DFT results

MoO$_2$I$_2$* dissociation to MoO$_2$I* + I* on O/Mo(110) with 10.7 O atoms/nm² (1.12 nm² cell) was studied in RPBE//rev-vdW-DF2 (remark: the layer rearranges into a higher form than its reference, and a lower one may exist; it may split as it lands; the layer has a lower arrangement that the search missed; the barrier may be far too high, as the path may not begin at the reactant's lowest pose; no saddle was found on the path), where its maximum energy along the proposed reaction path, relative to the adsorbed reactant equals 0.40 eV. A Zn atom (bonded to 4 O at 1.93 to 2.12 Å) in amorphous Ga-Zn oxide (Ga:Zn = 1:2) (defect-free, quenched sample 1) was studied in r²SCAN with semicore states (remark: such values missed their lab check; a learned potential made the glass), where its electric quadrupole interaction constant C_Q(⁶⁷Zn) equals 20.1 MHz. Within r²SCAN with HSE06 band edges, In on the Hf site in tetragonal HfO$_2$ (in the growth that favours it most, with chemical potentials relative to the elements of -2.98 eV for In and -9.07 eV for Hf) (remark: not checked against measurements) is found to have an energy of formation for net charge -1 with the electron chemical potential at the VBM of 2.98 eV, an energy of formation for net charge -2 with the electron chemical potential at the VBM of 8.59 eV, an energy of formation for net charge -3 with the electron chemical potential at the VBM of 13.58 eV and an energy of defect formation with the Fermi level at the gap centre of -0.21 eV. Within PBE0-D3(BJ)//ωB97X-D3(BJ), the vapor-phase elimination of atomic Br from CHBr$_2$ to give CHBr (remark: not checked against measurements; a ground state's spin is unsure) is found to have a bond dissociation energy D_0 of 3.28 eV. The etch step (*O)(*Si)(*SiF)SiF + HF(g) → (*O)(*Si)SiF2 + *SiHF (HF breaking the Si-Si dimer bond; O inserted in one of its back bonds) on fluorine-passivated Si(100)-2×1 surface with one fluorine atom on each dimer atom (1.18 nm² cell) was studied in r²SCAN+rVV10, where its final-state length of the newly formed Si–F bond equals 1.58 Å and its final-state length of the newly formed Si–H bond equals 1.48 Å. A Ga atom (with a share of the trapped electrons; neighbours O at 1.88 and 1.88 Å; nearest metal Zn at 2.49 Å; 1.68 Å from the defect) at an O vacancy (charge 0; the missing O was bonded to 1 In, 1 Ga and 2 Zn; nearest metals Ga at 1.7 Å, Zn at 1.7 Å, In at 2.6 Å, Zn at 2.8 Å and Ga at 3.7 Å) in a-InGaZnO$_4$ (cooling rate 3 K/ps) was studied in r2SCAN (remark: a learned potential made the glass), where its increase in s-electron count within the atomic sphere relative to the same atom without the defect equals 0.23. The reaction O-H* + SiH4 → O-SiH3* + H2 on methyl-terminated amorphous SiO$_2$ with residual OH (2.8 Si-CH$_3$ and 1.4 OH per nm²), a model of SiOCH (1.45 nm² cell, gas at 10 Pa) was studied in transition-state theory on rev-vdW-DF2//r²SCAN+rVV10 (remark: not checked against measurements; one patch of a glass that a learned potential made; the slab may have a lower form), where its log10(k$_{des}$/s⁻¹) of the gaseous product at 250 °C equals 12.3. Hf9 Ni11 in I4/m, #87 (r2SCAN structure) was studied in PBEsol, where its ⟨v$_F$⟩ equals 2.67 ×10⁵ m/s. Within CCSD(T)//ωB97X-D3(BJ), the gas-phase EI fragmentation pathway NiCl$_2$(NH$_3$) + e⁻ → [NiCl$_2$]⁺ + NH$_3$ + 2e⁻ (remark: not checked against measurements; a ground state's spin is unsure) is found to have a minimum energy thermochemically required for the reaction at 0 K of 12.80 eV. Within rev-vdW-DF2, interstitial hydrogen just below the scandium-terminated (010) surface of ScSi (axes c < a < b, 1.7 H atoms/nm², most stable site up to 2.15 Å deep) is found to have a signed vertical distance of H above the clean slab's top atoms of -1.85 Å, a closest hydrogen–silicon contact distance of 1.84 Å, a closest hydrogen–scandium contact distance of 1.92 Å and a net Bader charge of H of -0.65 e. the elementary step Ni(C$_2$H$_4$)Cl* → NiCl* + C$_2$H$_4$* on NiAl(110) with mixed Al/Ni termination was studied in harmonic transition-state theory on r²SCAN+rVV10//rev-vdW-DF2 (remark: the same calculation in rev-vdW-DF2 missed its lab check on barriers; only an estimate, as no saddle converged), where its log10 of the rate constant of the forward reaction in s⁻¹ at 200 °C equals 2.9, its log10 of the rate constant of the forward reaction in s⁻¹ at 300 °C equals 4.9, its log10 of the rate constant of the forward reaction in s⁻¹ at 400 °C equals 6.3 and its base-10 logarithm of the per-site reverse rate constant in s⁻¹ at 300 °C and unit coverages equals 11.2. Cl at an interstitial site in Al2 La1 in Fd$\bar{3}$m, #227 was studied in RPBE + defect scattering theory (remark: not checked against measurements), where its dilute-limit defect resistivity per at.% equals 39.0 μΩ cm per at.%. Within ωB97M-V//ωB97X-D3(BJ), gaseous NiF(dmamp)⁺ (doublet, cation of: (1-dimethylamino-2-methyl-2-propoxo)fluoronickel) is found to have a relative electronic energy of the quartet state (doublet = 0) of 0.43 eV. the Σ3 (112)[1-10] symmetric tilt grain boundary in CsCl-type RuAl was studied in r²SCAN + Landauer transport (remark: this method missed its lab check on pure metals' clean boundaries), where its areal resistance equals 0.655 fΩ m², its mean reflection coefficient for electrons equals 47.2 % and its ballistic Landauer conductance per unit area equals 0.7213 ×10¹⁵ S/m². S on O's site in free-standing monolayer SnO was studied in rev-vdW-DF2 (remark: a further charge may be stable), where its lowest-energy charge state for a mid-gap Fermi level equals 0.00 e. Within ωB97M-V//PBE0-D3(BJ), the gas-phase reaction Te(iPr)2 + H2O → Te(iPr)(OH) + C3H8 (remark: not checked against measurements) is found to have a ΔrH(298 K) of 23.4 kJ/mol, a ΔG (298 K, 1 bar) of 15 kJ/mol, a ΔG (500 K, 1 bar) of 8 kJ/mol and a ΔG (700 K, 1 bar) of 2 kJ/mol.